Calculated properties

[a mean-field microkinetic model on RPBE//rev-vdW-DF2 (worse than guessing on published processes)] thermal atomic layer deposition of Mo on Mo(321) from MoO₂Br₂ and H₂O, with MoO₂Br₂ dosed first, doses: 10 Pa for 2 s then 100 Pa for 10 s, with 5 s purges (remark: this model missed its lab check; every site acts as a step edge in the model; saturation is unsure, as dense layers rebuild the surface; no growth of Mo; that may be false, as this functional puts deposition too far uphill): net Mo growth per cycle (100 °C) = 0.00 atoms/nm², net Mo growth per cycle (200 °C) = 0.00 atoms/nm², net Mo growth per cycle (300 °C) = 0.00 atoms/nm², net Mo growth per cycle (400 °C) = -0.029 atoms/nm²
[a mean-field microkinetic model on RPBE//rev-vdW-DF2 (worse than guessing on published processes)] thermal ALD of MoSi2 on Si-terminated hexagonal MoSi2(10-11) from MoCl4, then SiHCl3, then H2, doses: 10 Pa for 2 s then 100 Pa for 10 s then 100 Pa for 10 s, with 5 s purges (remark: this model missed its lab check; some by-products' volatility is assumed; saturation is unsure, as dense layers rebuild the surface; no growth of MoSi2; that may be false, as this functional puts deposition too far uphill): net Mo growth per cycle (100 °C) = 0.00 atoms/nm², net Si growth per cycle (100 °C) = 0.00 atoms/nm², net Mo growth per cycle (200 °C) = 0.00 atoms/nm², net Si growth per cycle (200 °C) = 0.00 atoms/nm²
[a mean-field microkinetic model on optB88-vdW//rev-vdW-DF2 (worse than guessing on published processes)] three-pulse thermal ALD process for Mo₃Si with MoI₄ first, SiHCl₃ second and H₂ third on Si-terminated Mo₃Si(110), doses: 10 Pa for 2 s then 100 Pa for 10 s then 100 Pa for 10 s, with 5 s purges (remark: this model missed its lab check; growth from the precursor alone may be false; unlimited, CVD-like growth from an endless supply of gas, off the film's composition, with solid MoI2 favoured; the amount may depend on the film's assumed reach): net Mo growth per cycle (200 °C) = 4.3 atoms/nm², net Si growth per cycle (200 °C) = 3.0 atoms/nm²